scalar-relativistic Hartree-Fock predicts that an isolated neutral I–Ta atom pair (head-on impact, CM-frame energies, lowest electronic state obtained) (remark: not checked against measurements; lacks spin-orbit coupling, which matters here) has a distance of closest approach (at 1 eV) of 2.138 Å, a distance of closest approach (at 3 eV) of 2.043 Å, a distance of closest approach (at 10 eV) of 1.848 Å, a distance of closest approach (at 30 eV) of 1.598 Å, a distance of closest approach (at 100 eV) of 1.287 Å and a distance of closest approach (at 300 eV) of 1.009 Å.